Calculated properties

In experiments on CuIn3Se5 (phase not stated), the electron mobility is 3.4 cm²/(V s) (film, 7e+17 carriers per cm³, n-type, contains about 3 at.% Na). At the AMSET in r2SCAN with spin-orbit coupling level, CuIn3Se5 (P1) (temperature: 300, carriers: electrons, doping: 19) shows an n-type carrier mobility at room temperature computed with AMSET of 620 cm² V⁻¹ s⁻¹, a Seebeck coefficient calculated with AMSET at room temperature and an electron concentration of 10¹⁹ cm⁻³ of -84 μV K⁻¹ and an AMSET power factor at room temperature and optimal electron doping of 6.9 μW/(cm K²).
According to AMSET in r2SCAN with spin-orbit coupling, Ag3PSe4 (Pmn2_1) (temperature: 300, carriers: electrons, doping: 19) has an n-type carrier mobility at room temperature computed with AMSET of 211 cm² V⁻¹ s⁻¹, a Seebeck coefficient calculated with AMSET at room temperature and an electron concentration of 10¹⁹ cm⁻³ of -122 μV K⁻¹ and an AMSET power factor at room temperature and optimal electron doping of 7.1 μW/(cm K²).